Computed values

| Crystal | Space group | Method | Formation energy [eV per atom] | observed |
|---|---|---|---|---|
| InF3 (indium trifluoride) | Pnma | r2SCAN meta-GGA | -2.78 | InF3 (R-3c): formation enthalpy -3.081 eV/atom |
| Rb2AgVBr6 | C2/m | r2SCAN+U+rVV10 | -1.32 | - |
| SrCu3Hf4O12 | Im-3 | r2SCAN+U | -2.89 | - |
| Li6Tl3In | P21/m | r2SCAN meta-GGA | -0.28 | - |
| MgRu2Si2 | I4/mmm | r2SCAN meta-GGA | -0.54 | - |
| Cs(C2HO4)(C2H2O4)·2H2O | P-1 | r2SCAN+rVV10 | -1.22 | - |
| FePd2 | Immm | r2SCAN meta-GGA | -0.16 | - |
| CsCuTe3 | C2/c | r2SCAN+rVV10 | -0.45 | - |
| C12H14CuN4O5 | C2 | r2SCAN+rVV10 | -0.37 | - |
| RbAg2(CO3)2 | P-1 | r2SCAN meta-GGA | -1.14 | - |
| Rb2Ta(IO3)6 | R-3 | r2SCAN meta-GGA | -0.85 | - |
| WFe4Zn | F-43m | r2SCAN meta-GGA | 0.19 | - |
| Ca2Rh2Cd | Immm | r2SCAN meta-GGA | -0.43 | - |
| HfZrCo2 | P4/mmm | r2SCAN meta-GGA | -0.36 | - |
| Ca3Ti2Si4O14 | C2/c | r2SCAN+U | -3.27 | - |
| Ca2LaAg2Al7 | R-3m | r2SCAN meta-GGA | -0.39 | - |
| Sc4GeTe3 | I4/mmm | r2SCAN meta-GGA | -1.23 | - |
| C18H16N2S2 | P21/c | r2SCAN+rVV10 | 0.01 | - |
| BaCaMg6 | Amm2 | r2SCAN meta-GGA | 0.02 | - |
| Sc5RuAu4 | P4/mmm | r2SCAN meta-GGA | -0.83 | - |
| Y2RhIr3 | R-3m | r2SCAN meta-GGA | -0.85 | - |
| Na3CoCr3S8 | R-3m | r2SCAN meta-GGA | -1.05 | - |
| ScMgZrRu | P4mm | r2SCAN meta-GGA | -0.35 | - |
| Nb2WCo9 | P4/mmm | r2SCAN meta-GGA | 0.04 | - |